First-principles data

CdP2 [P4_32_12]
functional: r2SCAN+rVV10
magnetic moment: 0.0 μB/atom

OsReTa2HfB2 [Amm2]
functional: DFT (r2SCAN)
magnetic moment: 0.0 μB/atom

MoSi12As6 [R-3]
functional: DFT (r2SCAN)
magnetic moment: 0.0 μB/atom

V2TiZrO6 [R3]
functional: r2SCAN+U
magnetic moment: 0.0 μB/atom

Ag2Tl2TeS [P2_1/m]
functional: DFT (r2SCAN)
magnetic moment: 0.0 μB/atom

Ca6As2Se3 [C2/m]
functional: r2SCAN+rVV10
magnetic moment: 0.0 μB/atom

InSb2 [P-3m1]
functional: DFT (r2SCAN)
magnetic moment: 0.0 μB/atom

Ru3Ge4Sb3 [Im-3m]
functional: DFT (r2SCAN)
magnetic moment: 0.0 μB/atom

SnZn2SiAs4 [I-4]
functional: hybrid DFT (HSE06)
magnetic moment: 0.0 μB/atom

Li3YAs2 [P-3m1]
functional: DFT (r2SCAN)
magnetic moment: 0.0 μB/atom

Zr3TiO8 [I-42m]
functional: DFT (r2SCAN)
magnetic moment: 0.0 μB/atom

Cs4Al2O6 [C2]
functional: r2SCAN0
magnetic moment: 0.0 μB/atom

ZnSb2 [I-42d]
functional: r2SCAN+rVV10
magnetic moment: 0.0 μB/atom

BaSnSeS2 [Pnma]
functional: HSE06+D3
magnetic moment: 0.0 μB/atom

As2O5 [P4_12_12]
functional: hybrid DFT (HSE06)
magnetic moment: 0.0 μB/atom

Al2MoAs2S2 [R3m]
functional: DFT (r2SCAN)
magnetic moment: 0.0 μB/atom